Simulation summary

Q: What does EAM (force field) give for L12 Pd3Ag (-0.75% biaxial strain in the (001) plane)?
A: The average volume per atom is 15.1 Å3/atom.

Q: What does PET-OMAD-S (machine-learned potential) give for Zr4PtCu (space group I422)?
A: The elastic stiffness constant C11 is 147.2 GPa, the elastic stiffness constant C12 is 122.7 GPa, the elastic stiffness constant C13 is 96.16 GPa, the elastic stiffness constant C33 is 167.6 GPa and the elastic stiffness constant C44 is 30.73 GPa.

Task: estimate the PBEsol+DMFT result for intermetallic ZrNbW (space group Imma, No. 74).
Answer: calculated E_gap 0.00 eV

Task: estimate the r²SCAN result for BaCu3O4 (space group Cmmm) (+2% biaxial strain in the (010) plane) (remark: without LO-TO splitting).
Answer: ω_max(Γ) 578 1/cm